{"formula": "Ba₃V₂O₈(01-12) (R-3m)/Rb₂O(110) (Fm-3m) interface, fit 2", "xc": "r2SCAN+rVV10", "work of separation W_sep [J/m^2]": 0.920, "closest atomic contact across the interface [Å]": 2.30, "interfacial dipole [eV]": 0.349}
{"formula": "BaO(100) (Fm-3m)/Ba₂PdF₆(100) (Cmce) interface", "xc": "r2SCAN+rVV10", "work of separation W_sep [J/m^2]": 0.652, "closest atomic contact across the interface [Å]": 2.57, "interfacial dipole [eV]": -1.32}
{"formula": "TiSi(001) (Pnma)/BaMoO₄(101) (I4₁/a) interface", "xc": "r2SCAN+rVV10", "remark": "this method failed a lab check: work of separation", "work of separation W_sep [J/m^2]": 0.760}
{"formula": "I-42d CuInS2(101) on C2/m In2Ge2O7(010)", "xc": "r2SCAN+rVV10", "work of separation W_sep [J/m^2]": 1.13, "closest atomic contact across the interface [Å]": 2.10, "interfacial dipole [eV]": 0.410}
{"formula": "MgSiN₂(010) (Pna2₁)/Ta₃N₅(110) (Cmcm) interface", "xc": "r2SCAN+rVV10", "work of separation W_sep [J/m^2]": 2.00, "closest atomic contact across the interface [Å]": 1.73, "interfacial dipole [eV]": -0.183}
{"formula": "Ge(100) (Fd-3m)/Al₄C₃(0001) (R-3m) interface", "xc": "r2SCAN+rVV10", "work of separation W_sep [J/m^2]": 0.774, "closest atomic contact across the interface [Å]": 2.23, "interfacial dipole [eV]": 1.07}
{"formula": "Fm-3m Au(100) on P4/nmm SrTiN2(001)", "xc": "r2SCAN+rVV10", "remark": "this method failed a lab check: work of separation", "work of separation W_sep [J/m^2]": 1.14}
{"formula": "ScGe₂(010) (Cmcm)/BeO(10-10) (P6₃mc) interface", "xc": "r2SCAN+rVV10", "remark": "this method failed a lab check: work of separation", "work of separation W_sep [J/m^2]": 0.833}
{"formula": "TiO₂(100) (P4₂/mnm)/FeSi₂(201) (Cmce) interface", "xc": "r2SCAN+rVV10", "work of separation W_sep [J/m^2]": 1.31, "closest atomic contact across the interface [Å]": 1.71, "interfacial dipole [eV]": 0.739}
{"formula": "TaSi₂(10-10) (P6₄22)/Ru(10-11) (P6₃/mmc) interface, fit 3", "xc": "r2SCAN+rVV10", "work of separation W_sep [J/m^2]": 5.05, "closest atomic contact across the interface [Å]": 2.29, "ΔΦ (TaSi₂ relative to Ru) [eV]": -0.622}
{"formula": "Ag₂BaGeS₄(100) (I-42m)/Ge(111) (Fd-3m) interface", "xc": "r2SCAN+rVV10", "work of separation W_sep [J/m^2]": 1.23, "closest atomic contact across the interface [Å]": 2.31, "interfacial dipole [eV]": -0.182}
{"formula": "Mo₃Ge(110) (Pm-3n)/ZrS₃(001) (P2₁/m) interface", "xc": "r2SCAN+rVV10", "remark": "this method failed a lab check: work of separation", "work of separation W_sep [J/m^2]": 2.52}